Computed values

HSE run on BaPbRhGe₂ (I4mm) finished: mean atomic volume = 24 Å3/atom
GGA-PBEsol run on CrPt9Cu2 (P4/mmm) finished: mean atomic volume = 14 Å3/atom
r²SCAN run on Ru₂PtAl₃ (P4/mmm), at 5 GPa finished: mean atomic volume = 13 Å3/atom
r2SCAN+D3(BJ) run on ordered BiGaTe₁.₅S₁.₅ (Pm) finished: mean atomic volume = 27 Å3/atom